Calculated properties

orthorhombic ZnAg2MgBa (Imm2, #44); optB88-vdW; E_f: -0.27 eV per atom
monoclinic CdZn3Ca2Se2Te4 (C2, #5); DFT-LDA (remark: doubtful: it includes the strain energy of another functional's geometry); E_f: -0.74 eV per atom
Mo3S2SeTe3 (Cm); SCAN+rVV10 (remark: doubtful: it includes the strain energy of another functional's geometry); E_f: -0.56 eV per atom
GaB2NAs2 (P3m1); HSE06 hybrid DFT (remark: doubtful: it includes the strain energy of another functional's geometry); E_f: -0.26 eV per atom